r²SCAN gives SrCaRh2In8 in Pmm2 a formation energy of -0.5 eV/atom.
GGA-PBEsol gives Ga2AsBi in No. 122 a formation energy of -0.1 eV/atom.
HSE gives MnFe2Co4Pd2 in No. 156 (remark: doubtful: it includes the strain energy of another functional's geometry) a formation energy of 0.0 eV/atom.
BEEF-vdW predicts that Mo3Mn2 in No. 123 (remark: doubtful: it includes the strain energy of another functional's geometry) has a formation energy of 0.2 eV/atom.
PET-OMat-S (machine-learned potential) gives MnCu3Te4 in No. 215 a formation energy of -0.1 eV/atom.
GGA-PBEsol gives NaBaSnNbO6 in No. 216 a formation energy of -2.5 eV/atom.
DFT-LDA gives In6Al2O in No. 225 a formation energy of -0.1 eV/atom.
DFT-LDA predicts that MgBi2O6 in No. 162 (remark: doubtful: it includes the strain energy of another functional's geometry) has a formation energy of -1.5 eV/atom.
r2SCAN+SOC gives β-indium(II) selenide (input structure in space group P63/mmc) (remark: doubtful: it includes the strain energy of another functional's geometry) a formation energy of -0.7 eV/atom. Experimentally, InSe (rhombohedral, R3m) has a formation enthalpy of -118 kJ/mol (298 K).
PET-OMAD-S (machine-learned potential) predicts that W4IrRhAl6 in P-3m1 has a formation energy of -0.3 eV/atom.
rev-vdW-DF2 predicts that MnNiS2 in No. 115 has a formation energy of -0.6 eV/atom.
rSCAN gives Rb2AgBr7 in No. 139 (remark: doubtful: it includes the strain energy of another functional's geometry) a formation energy of -1.0 eV/atom.
PET-OMat-S (machine-learned potential) gives TiV3W8 in No. 115 a formation energy of 0.3 eV/atom.
rVV10 predicts that Sn3Ge in No. 122 (remark: doubtful: it includes the strain energy of another functional's geometry) has a formation energy of 0.1 eV/atom.
DFT-LDA gives TaSnSi4CGe5 in No. 146 (remark: doubtful: it includes the strain energy of another functional's geometry) a formation energy of 0.4 eV/atom.
vdW-DF predicts that HfZrVSe6 in No. 146 (remark: doubtful: it includes the strain energy of another functional's geometry) has a formation energy of -1.1 eV/atom.
RPA@r2SCAN predicts that TiV2Fe in Immm has a formation energy of -0.2 eV/atom.
SevenNet-0 (machine-learned potential) predicts that Sc4TaTiCo6 in I4/mmm has a formation energy of -0.4 eV/atom.
WC predicts that In5PAs4 in R-3m (remark: doubtful: it includes the strain energy of another functional's geometry) has a formation energy of -0.1 eV/atom.
MACE-MPA-0 (machine-learned potential) predicts that Co2PtNi3 in No. 166 has a formation energy of 0.0 eV/atom.
r²SCAN predicts that CdTaNi2 in No. 123 has a formation energy of -0.1 eV/atom.
r²SCAN predicts that NbSnPtS6 in No. 146 (remark: doubtful: it includes the strain energy of another functional's geometry) has a formation energy of -0.6 eV/atom.
HSE predicts that In3PSb2 in No. 123 has a formation energy of 0.2 eV/atom.
vdW-DF predicts that SrSnN2O8 in No. 12 (remark: doubtful: it includes the strain energy of another functional's geometry) has a formation energy of -0.8 eV/atom.
r²SCAN gives Ni3CoPt4 in No. 12 (remark: doubtful: it includes the strain energy of another functional's geometry) a formation energy of -0.1 eV/atom.
HSE predicts that BaRh2B2 in No. 139 (remark: doubtful: it includes the strain energy of another functional's geometry) has a formation energy of -0.6 eV/atom.
mBEEF predicts that MgZn4SSe4 in R3m (remark: doubtful: it includes the strain energy of another functional's geometry) has a formation energy of -0.9 eV/atom.
MACE-MPA-0 (machine-learned potential) predicts that zinc tin trioxide in No. 127 has a formation energy of -1.4 eV/atom.
SevenNet-0 (machine-learned potential) gives K2CdGe in No. 63 a formation energy of -0.1 eV/atom.
rVV10 predicts that V2Sn3Se10 in No. 12 has a formation energy of -0.4 eV/atom.
r²SCAN predicts that FeNi5Al in No. 123 (remark: not the ground state; doubtful) has a formation energy of 0.0 eV/atom.
DFT-LDA gives TiCrP8 in C2 (remark: doubtful: it includes the strain energy of another functional's geometry) a formation energy of -0.4 eV/atom.